Task: estimate the HSE06 result for Ba2CoAuN2 in Pmmm, No. 47.
Answer: density of states within about 0.4 eV of the Fermi energy 0.118 states/eV per atom and maximum site-projected spin moment 1.790 μB

Q: What does MS-B86bl give for ZrTaSn2S8 in P2/m, No. 10 (constrained to the ZrTaSn2Se8 lattice)?
A: The density of states within about 0.4 eV of the Fermi energy is 0.219 states/eV per atom.